Computed values

Task: estimate the RPBE-D3//r2SCAN+rVV10 result for SiMe4 adsorbed on bare α-quartz SiO2(0001), closed by siloxane bridges (non-dissociative adsorption, θ = 0.70 nm⁻²) (remark: not checked against measurements).
Answer: energy of adsorption, negative when adsorption is favorable -0.36 eV